Computed values

Crystal & Space group & System & Method & Remark & Valence band maximum below the vacuum level [eV] \\
\hline
Cd3CsRbTe4 & Ima2 & (100) face & r2SCAN+rVV10 & - & 3.18 \\
Fe2S4Si & P-42m & (100) face & r2SCAN & - & 5.64 \\
O7Si2Zn3 & C222_1 & (310) face & r2SCAN & - & 7.46 \\
BrGeSi & P6_3/mmc & (0001) face & r2SCAN+rVV10 & - & 5.28 \\
TlAlO3 & P63/mmc & (10-10) surface & r2SCAN & - & 5.72 \\
BC2N & R3m & (11-20) face & r2SCAN & - & 5.54 \\
Bi2O7Ti2 & P4_1 & (100) face & r2SCAN & - & 6.25 \\
Ba2SrO3 & Immm & (103) surface & r2SCAN & - & 3.21 \\
Al2GaP3 & Cc & (010) face & r2SCAN & - & 5.86 \\
Be13Cu2Te14 & P222_1 & (170) face & r2SCAN+rVV10 & - & 4.92 \\
Cs2GeCl2F2 & Pnma & (010) surface & r2SCAN+rVV10 & - & 5.61 \\
O3TaZn & P-1 & (102) face & r2SCAN & - & 5.89 \\
LiAs3O8 & Cmmm & (100) surface & r2SCAN & - & 8.14 \\
MoO12Sm6 & R-3 & (0001) face & r2SCAN & 4f levels left out & 5.81 \\
Mg4O9V2 & P-3c1 & (10-14) face & r2SCAN & - & 6.48 \\
Ba2NbO6Tl & R-3 & (10-14) face & r2SCAN & - & 6.01 \\